crystal; case; method; remark; Ir 4f7/2 core-level binding energy relative to EF (calibrated against one experimental peak) [eV]; Ir 4f7/2 binding energy shift relative to the substrate peak [eV]; initial-state contribution to the Ir 4f7/2 core-level shift relative to the substrate peak [eV]; core-hole screening contribution to the Ir 4f7/2 BE shift relative to the substrate signal [eV]
pristine iridium (111) substrate; "surface Ir atom (bonded to 9 Ir, and to O of the adsorbate; 0.1 Å above the adsorbate-free surface's top heavy atom; one of 3 alike) beside reacted N2O (split into N2 (on Ir) and O (on Ir)), coverage 0.98 per nm²"; r2SCAN ΔSCF on r2SCAN+rVV10 geometries; other products may be lower; 60.57; -0.24; -0.26; 0.02